DFT results

Compound, Symmetry, Theory, Density of states within about 0.4 eV of the Fermi energy [states/eV per atom]
SrCu, Pnma, HSE06, 0.484